DFT results

## LiCuInAlTe3S (#1)
PET-OMAD-S+D3(BJ) (machine-learned potential) results
formation energy from the elements: -0.5 eV/atom

## BaRhGeSi2 (I4mm)
r2SCAN meta-GGA results
formation energy from the elements: -0.6 eV/atom

## Y2AgAl7 (#115)
r2SCAN meta-GGA results
formation energy from the elements: -0.3 eV/atom

## Ba3SiO5 (I4/mcm)
DFT-LDA results
remark: doubtful: it includes the strain energy of another functional's geometry
formation energy from the elements: -3.2 eV/atom